Calculated properties

Crystal  Space group  Theory  Result
PtAg5  No. 8  DFT (r2SCAN)  closest Ag–Ag contact distance 2.85 Å; nearest-neighbour Pt–Ag distance 2.85 Å
Sr2ZnSnN  No. 11  r2SCAN+rVV10  nearest-neighbour Zn–N distance 1.89 Å; nearest-neighbour Sr–N distance 2.54 Å; nearest-neighbour Zn–Sn distance 2.64 Å
Na5LiMn2(CO3)2(PO4)2  No. 6  r2SCAN+U  nearest-neighbour C–O distance 1.28 Å; nearest-neighbour P–O distance 1.54 Å; nearest-neighbour Li–O distance 1.97 Å; nearest-neighbour Mn–O distance 2.06 Å; nearest-neighbour Na–O distance 2.27 Å
Sc6RhIn3  No. 11  DFT (r2SCAN)  nearest-neighbour Sc–Rh distance 2.68 Å; nearest-neighbour Sc–In distance 2.95 Å; closest Sc–Sc contact distance 3.08 Å
La5Ir3Ga2  No. 199  DFT (r2SCAN)  nearest-neighbour Ir–Ga distance 2.69 Å; nearest-neighbour La–Ir distance 2.85 Å
Li3Ca2MoO6  C2/m  r2SCAN+U  nearest-neighbour Mo–O distance 1.98 Å; nearest-neighbour Li–O distance 2.00 Å; nearest-neighbour Ca–O distance 2.31 Å
NaPaCl14  No. 1  r2SCAN+rVV10  closest Cl–Cl contact distance 2.00 Å; nearest-neighbour Pa–Cl distance 2.52 Å; nearest-neighbour Na–Cl distance 2.74 Å
Fr2Li2HfPo4  No. 21  r2SCAN+rVV10  nearest-neighbour Hf–Po distance 2.80 Å; nearest-neighbour Li–Po distance 2.88 Å; nearest-neighbour Fr–Po distance 4.07 Å
Ba2PI  No. 166  r2SCAN+rVV10  nearest-neighbour Ba–P distance 3.19 Å; nearest-neighbour Ba–I distance 3.68 Å
BaYbAsBr  R3m  r2SCAN+rVV10  nearest-neighbour Yb–As distance 2.90 Å; nearest-neighbour Ba–As distance 3.18 Å; nearest-neighbour Yb–Br distance 3.18 Å
LaIr3Ge2  No. 191  DFT (r2SCAN)  nearest-neighbour Ir–Ge distance 2.51 Å; nearest-neighbour La–Ge distance 3.28 Å
C17H19N  No. 2  r2SCAN+rVV10  nearest-neighbour H–N distance 1.02 Å; nearest-neighbour C–H distance 1.08 Å; closest C–C contact distance 1.39 Å
K4Y3PaTe8  No. 166  r2SCAN+rVV10  nearest-neighbour Y–Te distance 3.10 Å; nearest-neighbour Pa–Te distance 3.14 Å; nearest-neighbour K–Te distance 3.45 Å
Zr5Fe4Au  No. 123  DFT (r2SCAN)  nearest-neighbour Zr–Fe distance 2.75 Å; nearest-neighbour Zr–Au distance 2.98 Å
Mn11Ge8  No. 62  DFT (r2SCAN)  nearest-neighbour Mn–Ge distance 2.43 Å; closest Mn–Mn contact distance 2.50 Å
K2PmDySe4  No. 10  r2SCAN+rVV10  nearest-neighbour Dy–Se distance 2.88 Å; nearest-neighbour Pm–Se distance 2.94 Å; nearest-neighbour K–Se distance 3.25 Å